* Dy3Er3Pb2B2(11-20) slab [No. 166]: r2SCAN specific surface energy 1.3 J/m2
* ZrRuSi2(010) slab [No. 63]: r2SCAN specific surface energy 1.4 J/m2
* Li3MgGeP3(13-1) slab [No. 9]: r2SCAN (remark: may be polar) specific surface energy 0.7 J/m2
* Nb5SiSb2(100) slab [No. 140]: r2SCAN+rVV10 specific surface energy 1.8 J/m2
* chalcopyrite GaAlAs2(110) slab: r2SCAN+rVV10 specific surface energy 0.9 J/m2
* Dy2WO6(42-1) slab [No. 15]: r2SCAN specific surface energy 1.0 J/m2
* Mg2HgSe3(11-20) slab [No. 156]: r2SCAN specific surface energy 0.4 J/m2
* SrLa2O4(321) slab [No. 122]: r2SCAN specific surface energy 1.0 J/m2
* In7AlSb8(100) slab [No. 216]: r2SCAN+rVV10 specific surface energy 0.7 J/m2
* ScRh2In(211) slab [No. 123]: r2SCAN specific surface energy 1.9 J/m2
* K2Ge2O3 [I213], (100) surface: r2SCAN specific surface energy 0.5 J/m2
* MnFe6Ge2(10-11) slab [No. 164]: r2SCAN specific surface energy 2.0 J/m2
* LuCu6Ta7O22 [C2], (001) surface: r2SCAN+U specific surface energy 1.3 J/m2
* Pt4Ge3As2Te3(10-11) slab [No. 146]: r2SCAN+rVV10 specific surface energy 1.1 J/m2
* SrWO4 (strontium tungstate) [No. 14], (010)-oriented surface: r2SCAN specific surface energy 0.4 J/m2
* La3PdGa3Si2(20-21) slab [No. 189]: r2SCAN specific surface energy 1.2 J/m2
* Ta9Co8CuGa2Ge7 [I-4m2], (101) surface, no spin: r2SCAN (remark: may be polar) specific surface energy 2.8 J/m2
* Hf5Ge3C [P63/mcm], (11-20) surface: r2SCAN specific surface energy 1.9 J/m2
* HfAlCN [P3m1], (11-20) surface: r2SCAN specific surface energy 2.5 J/m2
* Ta2NbB2 [Cmmm], (100) surface: r2SCAN specific surface energy 3.2 J/m2
* Ra6ThO8(210) slab [No. 225]: r2SCAN specific surface energy 0.6 J/m2
* LaYIn2Bi4(11-2) slab [No. 6]: r2SCAN+rVV10 specific surface energy 0.7 J/m2
* HgAsP [Pna21], (110) surface: r2SCAN specific surface energy 0.3 J/m2
* Ag3Sn2Si3P6(110) slab [No. 217]: r2SCAN+rVV10 specific surface energy 1.1 J/m2
* Na2ZnSn4Ge(105) slab [No. 122]: r2SCAN (remark: may be polar) specific surface energy 0.6 J/m2
* LaYTi2O5S2(001) slab [No. 129]: r2SCAN specific surface energy 0.3 J/m2
* KMo4O6(100) slab [No. 127]: r2SCAN specific surface energy 1.0 J/m2
* Bi4AsO4Te(011) slab [No. 65]: r2SCAN (remark: perhaps lowered by a distortion) specific surface energy 0.3 J/m2
* RuN3F2(10-1) slab [No. 12]: r2SCAN+rVV10 specific surface energy 0.1 J/m2
* Pd3Si2(10-1) slab [No. 11]: r2SCAN specific surface energy 1.3 J/m2
* MgAgGa(210) slab [No. 62]: r2SCAN specific surface energy 0.7 J/m2
* Sn3TeS5 [I212121], (013) surface: r2SCAN+rVV10 specific surface energy 0.5 J/m2